{"formula": "InGaZnO4 (amorphous, low density, 4.75 g/cm³)", "case": "O atom (bonded to 1 In and 2 Ga; 1.83 Å from the defect) at an O vacancy (charge +2; the missing O was bonded to 2 In and 1 Ga; nearest metals Ga at 1.7 Å, In at 2.5 Å, In at 2.7 Å, Zn at 3.1 Å and In at 3.4 Å)", "xc": "HSE06 on r2SCAN geometries", "remark": "such values missed their lab check; a learned potential made the glass", "NQCC C_Q for ¹⁷O [MHz]": 5.98}